compound	space group	case	method	result
La₂O₃	P-3m1	-	r2SCAN+D4	lowest optical-branch frequency at the BZ center (negative for an imaginary mode) 103.6 1/cm
KCuVN₂	P-4m2	-1% (001) biaxial strain	SevenNet-0 (machine-learned potential)	E_strained − E_unstrained 1.374 meV atom⁻¹; average in-plane stress (tensile positive) -1.490 GPa